Computed values

Calculations on Na2SeO (P-6m2, #187) with DFT (PBE) yield a volume of 19.8 Å³ per atom.

Calculations on AgCu2N (P4/mmm) with PET-OMat-S (machine-learned potential) yield a volume of 15.8 Å³ per atom.